At the DFT-HSE06 level, a N-on-O substitution next to a F-on-O substitution (NO–FO) in tetragonal GeO2 (charge-state-specific ground-state geometry) (remark: not checked against measurements) shows a relaxation volume (charge 0) of 3.7 Å³, a slope of the formation energy with tensile biaxial strain in the (001) plane (charge 0) of -73 meV/% and a slope of the formation energy with tensile strain under uniaxial stress along [100] (charge 0) of -20 meV/%.
At the DFT-r2SCAN level, a Ge-on-Rh substitution (GeRh) in orthorhombic RhSi (Pnma) shows a relaxation volume (192-site supercell) of 5.5 Å³, a distance from the defect atom to the nearest Si atom of 2.53 Å, a displacement of the Ge defect atom from the center of its site of 0.16 Å and a Bader charge of the Ge defect atom of 0.05 e.
According to DFT-r2SCAN, a Cu-on-Si substitution (CuSi) in orthorhombic Si2N2O (Cmc21) (charge-state-specific ground-state geometry) (remark: not checked against measurements) has a relaxation volume (charge -2, Fermi level at the valence band top) of 14.2 Å³ and a relaxation volume (charge -2, Fermi level at the conduction band bottom) of -7.1 Å³.
At the DFT-r2SCAN level, an In-on-Al substitution (InAl) in CsCl-type AlRu (remark: not checked against measurements) shows a relaxation volume of 6.9 Å³, a slope of the formation energy with tensile biaxial strain in the (001) plane of -102 meV/% and a slope of the formation energy with tensile strain under uniaxial stress along [100] of -35 meV/%.